First-principles data

When Ge5Se3S3 (Cm) is calculated with r2SCAN (remark: doubtful: it includes the strain energy of another functional's geometry), the mixing enthalpy with respect to C2/m Ge<sub>5</sub>Se<sub>6</sub> and C2/m Ge<sub>5</sub>S<sub>6</sub> is 6.152 meV per atom.